Compound & Space group & System & Theory & Remark & Result \\
\hline
NbVSSe3 & P3m1 & - & TM & doubtful: it includes the strain energy of another functional's geometry & formation energy -0.88 eV/atom \\
YAg4In & Cmmm & - & r2SCAN & - & density 8.415 g/cm³; mean distance to the nearest neighbour 2.856 Å; lattice constant a 5.516 Å; lattice constant b 9.655 Å; lattice constant c 4.708 Å; mean distance from the Ag site to its first shell of neighbours 2.916 Å \\
wolframite-type nickel(II) molybdate & - & uud state & PBEsol+SOC & - & magnetic moment 0.11 μB/atom \\
Zr$_{2}$NiBiP & No. 194 & - & MACE-MPA-0 (machine-learned potential) & - & volume 19.3 Å³/atom \\
Fe2Co7 & P-62m & - & PET-OMat-S (machine-learned potential) & - & bulk modulus 130 GPa \\
MgRuCuZn & No. 47 & +3.6% isotropic strain within the (001) plane & r2SCAN & - & calculated band gap 0.00 eV \\
PtV$_{2}$S$_{6}$ & No. 12 & - & r²SCAN+SOC & doubtful: it includes the strain energy of another functional's geometry & formation energy -0.77 eV/atom \\
Pt$_{3}$O$_{4}$ (triplatinum tetroxide) & No. 223 & - & PBEsol & - & calculated band gap 0.00 eV \\
BaSiP2O8 & C2/m & -2.4% biaxial strain in the (001) plane, other dimensions held & r2SCAN & - & energy relative to the unstrained cell 15.83 meV/atom; mean in-plane stress, positive in tension -8.227 GPa \\
IrCo$_{3}$Ni$_{3}$ & No. 160 & - & r2SCAN & - & formation energy 0.06 eV/atom \\
NbZr$_{2}$Ru$_{4}$Ge$_{2}$Si$_{2}$ & No. 71 & - & BLYP & - & calculated band gap 0.00 eV \\
Ca$_{2}$NiO$_{4}$ & No. 139 & NSP calculation & r2SCAN & - & density of states within about 0.4 eV of the Fermi level 0.742 states/eV per atom; energy relative to the ferromagnetic start 15.22 meV per Ni atom \\